Simulation summary

We ran optB88-vdW//rev-vdW-DF2 on the CuAl(310) surface [C2/m] (outer planes as cut: Cu/Al/Cu/Al at depths of 0.0/0.2/0.6/0.9 Å, axes: 12.1 × 4.1 × 6.9 Å) (remark: not checked against measurements) and found that its work function is 4.78 eV.